DFT results

GGA-PBEsol run on tetragonal AgTlI₂ [I4/mcm, No. 140], (100) surface plane, 12.3 Å film finished: electron affinity = 4.53 eV
DFT-LDA run on orthorhombic Ag₂SnSe₃ [Cmc2₁, No. 36], (010) surface plane, 3.7 Å film finished: electron affinity = 4.44 eV
HSE06 hybrid DFT run on In₃SeF₇, Br(F) defect (site 1 of 3) in a sheet, 1 in 21 (remark: doubtful) finished: electron affinity = 3.88 eV
HSE06 hybrid DFT run on orthorhombic ordered Sc₀.₅In₀.₅N [Pmc2₁, No. 26], (010) surface plane, 12.2 Å film finished: electron affinity = 3.54 eV
r2SCAN meta-GGA run on copper(III) fluoride, sheet finished: electron affinity = 8.41 eV
optB88-vdW run on monoclinic Sr₂AlGeAs [P2₁/m, No. 11], (100) surface plane, 14.6 Å film finished: electron affinity = 3.15 eV
r2SCAN+rVV10 run on trigonal ordered AlP₀.₂₅As₀.₇₅ [P3m1, No. 156], (11-20) surface plane, 4.0 Å film finished: electron affinity = 3.63 eV
r2SCAN+D3(BJ) run on CaPtP [Pmc21], (110) surface, 3.8 Å film finished: electron affinity = 1.98 eV
GGA-PBEsol run on GeSi3 [Pmmn], (001) surface, 21.9 Å film, hydrogen-capped finished: electron affinity = 3.97 eV
GGA-PBEsol run on tetragonal zinc oxide [I4/m, No. 87], (110) surface plane, 11.6 Å film finished: electron affinity = 4.50 eV [experiment: ZnO (wurtzite, P63mc): electron affinity 4.35 eV]
GGA-PBEsol run on ordered Hg₀.₅Zn₀.₅Se, (100) film, about 11 Å thick ({10-10} on the underlying hexagonal axes), with S for the outermost Se finished: electron affinity = 4.78 eV
SCAN+rVV10 run on monoclinic BaCuBSe₃ [C2/m, No. 12], (001) surface plane, 7.1 Å film finished: electron affinity = 3.02 eV